Simulation summary

1. Zr3O3N2(010) in Cm, Zr3O3N2-terminated, with Zr3O3N2 beneath: r²SCAN out-of-plane displacement of outer nitrogen atoms (positive away from the slab centre) -0.01 Å
2. Ga2GeO5(101) in Pnnm, O-terminated, with O and GaGe beneath, from the bulk band edges: HSE06 conduction band minimum below the vacuum level 4.5 eV
3. cubic perovskite barium zirconate, Zr-on-Ba antisite defect, under the most favorable growth conditions for the defect: r2SCAN with HSE06 band edges (remark: further charges may be stable) formation energy ΔE_f with the Fermi level at the center of the bandgap -0.70 eV
4. La2CP in P1, (001) surface, ending in La over P: r²SCAN WF 2.0 eV
5. NaNbN2(10-17) in R-3m, terminated by half a layer of Na, with N beneath, from the bulk band edges: HSE06 conduction band minimum below the vacuum level 1.7 eV
6. palladium diantimonide(111) in Pa-3, terminated by 3 Sb, with Sb beneath: r²SCAN WF 4.5 eV
7. C20H4F10O6 in P21/c: r2SCAN+rVV10 average volume per atom 12 Å³/atom
8. Ce2WC2 in P42/mnm, (001) surface, ending in 2 Ce over C: r²SCAN site-projected magnetic moment of the outermost Ce atoms 0.85 Bohr magnetons
9. ferroelectric lithium niobate in R3c, substitutional Hf impurity at the Li site: HSE06 zero-phonon line energy E_ZPL for capture of a hole by the defect with charge +2 4.15 eV, structural relaxation energy after a defect of charge +2 captures a hole 0.46 eV, mean phonon energy E_ph for capture of a hole by the +2 charge state 80 meV, lower-bound estimate of the Huang–Rhys parameter S for hole trapping in charge state +2 5.8, ΔE_b (classical, nonradiative hole capture, q = +2) 7.35 eV, luminescence band maximum for radiative capture of a hole by the defect with charge +2 3.69 eV
10. HgZn2S3(100) in Fdd2, S-terminated, with HgZn2S beneath, from the bulk band edges: r²SCAN ionization energy 6.1 eV
11. CrB-type strontium monosilicide(110) in Cmcm, Sr-terminated, with Si beneath: r²SCAN out-of-plane displacement of outer strontium atoms (positive away from the slab centre) 0.00 Å
12. double perovskite Sr2CoNbO6(311) in Fm-3m, terminated by half a layer of Nb, with SrO3 beneath: r2SCAN+U out-of-plane displacement of outer niobium atoms (positive away from the slab centre) -0.21 Å
13. tellurium in R-3, F at a substitutional site: r2SCAN+rVV10 with HSE06 band edges (+/-) charge transition level above the VBM 0.17 eV, (+/-) charge transition level below the CBM 0.72 eV
14. DyPtSb(311) in F-43m, Pt-terminated, with Sb beneath, from the bulk band edges: r²SCAN (remark: 4f levels left out) conduction band minimum below the vacuum level 4.0 eV
15. cadmium oxide in Fm-3m, Li interstitial defect: HSE06 (+/0) charge transition level above the VBM 0.90 eV, donor ionization energy (+/0) 0.00 eV
16. rutile tin dioxide in P42/mnm, substitutional Mo impurity at the Sn site, under the most favorable growth conditions for the defect: r2SCAN with HSE06 band edges (remark: further charges may be stable) formation energy ΔE_f with the Fermi level at the center of the bandgap -0.94 eV